An O atom (bonded to 1 In and 3 Ga; 3.67 Å from the defect) at interstitial H (charge -1; as a hydroxyl; nearest metals Ga at 2.4 Å, Zn at 2.5 Å, Zn at 2.9 Å, Zn at 2.9 Å and Ga at 3.1 Å) in amorphous InGaZnO4 generated with a cooling rate of 3 K/ps was studied in LAK on r2SCAN geometries (remark: such values missed their lab check; a learned potential made the glass; metals trap two of the electrons, and in HSE06 such forms are almost never as stable as charge +1), where its ¹⁷O QCC (C_Q) equals -3.11 MHz.
Within HSE06 on r2SCAN geometries, an O atom (bonded to 3 In and 1 Zn at 2.02 to 2.40 Å) in amorphous InGaZnO_x (In/Ga/Zn molar ratio 5/1/3) (defect-free, melt-quenched sample 1) (remark: such values missed their lab check; a learned potential made the glass) is found to have a ¹⁷O QCC (C_Q) of 3.41 MHz.
Within HSE06 on r2SCAN geometries, an O atom (bonded to 1 Ga and 2 Zn; 3.94 Å from the defect) at an O vacancy holding one H (charge +1; as H on metal; the missing O was bonded to 2 In and 2 Zn; nearest metals Zn at 1.8 Å, In at 2.1 Å, In at 2.3 Å, Zn at 2.5 Å and In at 3.1 Å) in amorphous In-Ga-Zn oxide (In:Ga:Zn = 1:1:2) (remark: such values missed their lab check; a learned potential made the glass; the sign means little, as η is near 1) is found to have a ¹⁷O QCC (C_Q) of 4.72 MHz.
An O atom (bonded to 1 In, 1 Ga and 1 Zn at 1.87 to 2.10 Å) in amorphous InGaZnO_x (In/Ga/Zn molar ratio 2/1/1) (defect-free, melt-quenched sample 2) was studied in LAK on r2SCAN geometries (remark: such values missed their lab check; a learned potential made the glass), where its ¹⁷O QCC (C_Q) equals 4.41 MHz.